rev-vdW-DF2//r2SCAN+rVV10 gives the reaction Hf(NMe2)4 → C8H23HfN4* + H* (by C-H scission; Hf(NMe2)4 = tetrakis(dimethylamido)hafnium) at a full inhibitor layer of aniline (bound by aniline → C6H6N* + ½ H2; 3.4 per nm²) on clean tungsten-terminated WC(0001) (0.88 nm² cell) (remark: not checked against measurements; crowded by its periodic images; from a constrained structure, not a true saddle; the layer has a lower form) a ΔE‡ (from the adsorbed state) of 2.23 eV.
RPBE//r2SCAN+rVV10 predicts that the reaction C4H4N* + H2 → pyrrole + H* at a full inhibitor layer of pyrrole (bound by pyrrole → C4H4N* + ½ H2; 3.9 per nm²) on bare TiN(100) (1.78 nm² cell) (remark: r2SCAN+rVV10 missed its lab check on layers' densities and losses; a lower path may exist; includes a rearrangement of the surface) has a ΔE‡ (from the adsorbed state) of 1.25 eV.
RPBE//r2SCAN+rVV10 gives the reaction C3H9Si* + H2 → C3H10Si + H* at a full inhibitor layer of (diethylamino)trimethylsilane (bound by SiMe3(NEt2) → C4H10N* + SiC3H9*; 1.3 per nm²) on bare Mo(110) (1.54 nm² cell) (remark: r2SCAN+rVV10 missed its lab check on layers' densities and losses; a barrierless path may exist; a lower path may exist; the saddle may be that of another motion) a ΔE‡ (from the adsorbed state) of 0.72 eV and a transition-state level, with the zero of energy at the separated reactants of 0.90 eV.
HSE06-D3(BJ)//r2SCAN+rVV10 predicts that the reaction C6H6N* + H* → aniline at a full inhibitor layer of aniline (bound by aniline + OH* → C6H6N* + H2O; 3.3 per nm²) on hydroxylated hexagonal La<sub>2</sub>O<sub>3</sub>(0001) slab with a surface OH concentration of 10.0 nm⁻² (1.20 nm² cell) (remark: r2SCAN+rVV10 missed its lab check on layers' densities and losses; the slab has a lower form; the surface has many forms, and lower ones may exist) has an activation energy of 0.87 eV and a ΔE<sub>rxn</sub> (adsorbed products) of 0.46 eV.
HSE06-D3(BJ)//r2SCAN+rVV10 predicts that the reaction Mo(NtBu)2(NMe2)* + H2 → MoH(NtBu)(NHtBu)(NMe2)* on amorphous MoO3 with 4.1 OH per nm² (a model of molybdenum's native oxide), carrying the product of O-H* + Mo(NtBu)2(NMe2)2 → O-Mo(NtBu)2(NMe2)* + HNMe2 (1.46 nm² cell) (remark: not checked against measurements; from a constrained structure, not a true saddle; one patch of a glass that a learned potential made) has a ΔE‡ (from the adsorbed state) of 1.23 eV and a transition-state level, with the zero of energy at the separated reactants of 1.12 eV.
RPBE//r2SCAN+rVV10 gives the reaction Ru(EtCp)2 → C14H17Ru* + H* (by C-H scission; Ru(EtCp)2 = bis(ethylcyclopentadienyl)ruthenium) on bare Cu(110) surface (1.08 nm² cell) (remark: r2SCAN+rVV10 missed its lab check on barriers; crowded by its periodic images) a ΔE‡ (from the adsorbed state) of 1.51 eV.
r2SCAN+rVV10 gives the reaction Si-H* + Hf(NEtMe)4 → Si-Hf(NEtMe)3* + HNEtMe (Hf(NEtMe)4 = tetrakis(ethylmethylamido)hafnium) on hydrogen-terminated silicon (110) surface with one H atom on each topmost Si (1.25 nm² cell) (remark: this method missed its lab check on barriers; a higher saddle may lie on the way; crowded by its periodic images) a ΔE‡ (from the adsorbed state) of 0.72 eV.
optB88-vdW//r2SCAN+rVV10 gives the reaction Hf(NEtMe)4 → Hf(NEtMe)3* + NEtMe* (opening one of the surface's Si-O bonds; Hf(NEtMe)4 = tetrakis(ethylmethylamido)hafnium) on amorphous SiO<sub>2</sub> functionalized with 4.1 Si-CH<sub>3</sub> groups per square nanometer (1.45 nm² cell) (remark: r2SCAN+rVV10 missed its lab check on barriers; a lower path may exist; may include the release of crowding strain; one patch of a glass that a learned potential made; the saddle covers only part of the step; the slab may have a lower form) a ΔE‡ (from the adsorbed state) of 1.72 eV and a transition-state level, with the zero of energy at the separated reactants of 0.49 eV.
ωB97M-V//r2SCAN+rVV10 gives the reaction MoO2(acac)2 → MoO2(acac)* + acac* (MoO2(acac)2 = bis(acetylacetonato)dioxomolybdenum) on hydroxylated m-ZrO<sub>2</sub>(-111) with 4.5 × 10¹⁴ bridging OH/cm² (1.33 nm² cell) (remark: r2SCAN+rVV10 missed its lab check on barriers; a lower path may exist; includes a rearrangement of the surface; the saddle may be that of another motion) a ΔE‡ (from the adsorbed state) of 0.95 eV.
optB88-vdW//r2SCAN+rVV10 predicts that the reaction O-H* + Hf(MeCp)2Me(OMe) → O-Hf(MeCp)2Me* + MeOH (Hf(MeCp)2Me(OMe) = methoxo(methyl)bis(methylcyclopentadienyl)hafnium) on amorphous InGaZnO<sub>4</sub> with 6.9 OH/nm² (1.16 nm² cell) (remark: r2SCAN+rVV10 missed its lab check on barriers; one patch of a glass that a learned potential made; the slab has a lower form) has a ΔE‡ (from the adsorbed state) of 0.53 eV and a transition-state level, with the zero of energy at the separated reactants of -1.21 eV.
optB88-vdW//r2SCAN+rVV10 predicts that the reaction C6H5* + H2 → C6H6 + H* at a full inhibitor layer of C6H6 (bound by C6H6 → C6H5* + ½ H2; 2.7 per nm²) on bare W(110) surface (1.48 nm² cell) (remark: r2SCAN+rVV10 missed its lab check on layers' densities and losses; a lower path may exist; the saddle may be that of another motion) has a ΔE‡ (from the adsorbed state) of 0.57 eV, a transition-state level, with the zero of energy at the separated reactants of 0.48 eV and a maximum activation energy from any minimum along the reaction path of 1.05 eV.
r2SCAN+rVV10 predicts that the reaction HfCp2Cl2 → Hf(C5H5)2Cl* + Cl* (HfCp2Cl2 = dichlorobis(cyclopentadienyl)hafnium) on bare cubic TaN(100), distorted (1.54 nm² cell) (remark: this method missed its lab check on barriers; a structure isn't fully relaxed; its electronic state is in doubt; the ideal slab's distortion is peculiar to this cell) has a ΔE‡ (from the adsorbed state) of 0.34 eV.
rev-vdW-DF2//r2SCAN+rVV10 gives the reaction Si-H* + Hf(NEtMe)4 → Si-Hf(NEtMe)3* + HNEtMe (Hf(NEtMe)4 = tetrakis(ethylmethylamido)hafnium) on 4H-SiC(0001), with one H on each top Si atom (1.56 nm² cell) (remark: r2SCAN+rVV10 missed its lab check on barriers; a lower path may exist; on the hexagonally stacked one of this polytype's two terraces; the saddle may be that of another motion) a ΔE‡ (from the adsorbed state) of 1.66 eV and a transition-state level, with the zero of energy at the separated reactants of 1.03 eV.
rev-vdW-DF2//r2SCAN+rVV10 predicts that the reaction Mo(MeCp)(CO)2(NO) → Mo(MeCp)(CO)(NO)* + CO (Mo(MeCp)(CO)2(NO) = dicarbonyl(methylcyclopentadienyl)(nitrosyl)molybdenum) on amorphous WO3 with 4.1 OH per nm² (a model of tungsten's native oxide) (1.46 nm² cell) (remark: r2SCAN+rVV10 missed its lab check on barriers; a lower path may exist; one patch of a glass that a learned potential made) has a ΔE‡ (from the adsorbed state) of 1.40 eV and a transition-state level, with the zero of energy at the separated reactants of 0.65 eV.
rev-vdW-DF2//r2SCAN+rVV10 predicts that the reaction C4H11O3Si* + H2 → Si(nBu)(OH)3 + H* at a full inhibitor layer of butyltrihydroxysilane (bound by Si(nBu)(OH)3 → SiC4H11O3* + ½ H2; 5.1 per nm²) on bare Ru(0001) surface (1.57 nm² cell) (remark: r2SCAN+rVV10 missed its lab check on layers' densities and losses) has a ΔE‡ (from the adsorbed state) of 0.67 eV and a transition-state level, with the zero of energy at the separated reactants of 0.55 eV.
rev-vdW-DF2//r2SCAN+rVV10 gives the reaction C5H14NSi* → CH2* + C4H12NSi* at a full inhibitor layer of (dimethylamino)trimethylsilane (bound by SiMe3(NMe2) → SiC5H14N* + ½ H2; 1.8 per nm²) on bare Pt(111) surface (1.67 nm² cell) (remark: r2SCAN+rVV10 missed its lab check on layers' densities and losses) an activation energy of 0.70 eV.
rev-vdW-DF2//r2SCAN+rVV10 gives the reaction O-H* + Mo(NtBu)2(NMe2)2 → O-Mo(NtBu)(NHtBu)(NMe2)2* (Mo(NtBu)2(NMe2)2 = bis(tert-butylimido)bis(dimethylamido)molybdenum) on amorphous HfO<sub>2</sub> with 6.7 OH/nm² (2.39 nm² cell) (remark: r2SCAN+rVV10 missed its lab check on barriers; one patch of a glass that a learned potential made) a ΔE‡ (from the adsorbed state) of 0.26 eV and a transition-state level, with the zero of energy at the separated reactants of -0.96 eV.
rev-vdW-DF2//r2SCAN+rVV10 gives the reaction Ru(EtCp)* + H2 → RuH(EtCp)* + H* (with that H on an atom that held the fragment) on amorphous Al2O3 with 7.2 OH per nm², carrying the product of O-H* + Ru(EtCp)(dmpd) → O-Ru(EtCp)* + Hdmpd (1.11 nm² cell) (remark: not checked against measurements; a bond of the adsorbed molecule is much longer than in the gas; one patch of a glass that a learned potential made; the slab has a lower form) a ΔE‡ (from the adsorbed state) of 0.77 eV.
r2SCAN+rVV10 gives the reaction Ru(tmm)(CO)3 → Ru(tmm)(CO)2* + CO (Ru(tmm)(CO)3 = tricarbonyl(trimethylenemethane)ruthenium) on Ge(100)-(2×1), with one H on each dimer atom (1.28 nm² cell) (remark: this method missed its lab check on barriers) a ΔE‡ (from the adsorbed state) of 1.65 eV and a transition-state level, with the zero of energy at the separated reactants of 1.22 eV.
HSE06-D3(BJ)//r2SCAN+rVV10 gives the reaction HfCl4 → HfCl4 (which only trades Cl with the surface, and is left with no bond to it) on (0001) face of beta-Si<sub>3</sub>N<sub>4</sub> with a mixed termination of 6.0 Cl and 6.0 NH per square nanometre (1.50 nm² cell) (remark: r2SCAN+rVV10 missed its lab check on barriers) a ΔE‡ (from the adsorbed state) of 1.71 eV and a transition-state level, with the zero of energy at the separated reactants of 1.25 eV.
rev-vdW-DF2//r2SCAN+rVV10 gives the reaction Ru(EtCp)* + H2 → RuH(EtCp)* + H* (with that H on an atom that held the fragment) on Cu2O(100) with 5.6 bridging OH per nm² (a model of copper's native oxide), carrying the product of O-H* + Ru(EtCp)(NC4H4) → O-Ru(EtCp)* + pyrrole (1.43 nm² cell) (remark: not checked against measurements; a lower path may exist; the precursor's own reaction is doubtful) a ΔE‡ (from the adsorbed state) of 1.02 eV and a transition-state level, with the zero of energy at the separated reactants of 0.92 eV.
optB88-vdW//r2SCAN+rVV10 gives the reaction Hf(NEtMe)4 → C12H31HfN4* + H* (by C-H scission; Hf(NEtMe)4 = tetrakis(ethylmethylamido)hafnium) on Ru(0001) surface covered by disordered RuO<sub>2</sub> with 3.8 OH/nm² (Ru native-oxide model) (1.57 nm² cell) (remark: r2SCAN+rVV10 missed its lab check on barriers; a lower, reacted state exists; a structure isn't fully relaxed; includes a change of the surface's moments; includes a rearrangement of the surface; its electronic state is in doubt; one patch of a glass that a learned potential made) a ΔE‡ (from the adsorbed state) of 0.10 eV.
r2SCAN+rVV10 predicts that the reaction [C4H9S]* + MoCl5 → Cl* + [C4H9S]MoCl4 at a full inhibitor layer of butanethiol (bound by BuSH → C4H9S* + ½ H2; 7.0 per nm²), less one molecule per cell, on bare Rh(111) surface (0.99 nm² cell) (remark: not checked against measurements; a higher saddle may lie on the way; a lower path may exist; from a constrained structure, not a true saddle; r2SCAN+rVV10's magnetism here may be an artefact; the adsorbed precursor is ionized, so this holds only at about one per cell; the reference layer relaxed to a lower form; the true top may be higher) has a ΔE‡ (from the adsorbed state) of 3.44 eV.
rev-vdW-DF2//r2SCAN+rVV10 predicts that the reaction [C2H3O2]* + CoCp2 → C5H5* + [C2H3O2]Co(C5H5)* (CoCp2 = bis(cyclopentadienyl)cobalt) at a full inhibitor layer of acetic acid (bound by AcOH → C2H3O2* + ½ H2; 6.8 per nm²) on bare Co(0001) surface (1.47 nm² cell) (remark: not checked against measurements; a structure isn't fully relaxed; from a constrained structure, not a true saddle; its electronic state is in doubt) has a ΔE‡ (from the adsorbed state) of 4.05 eV.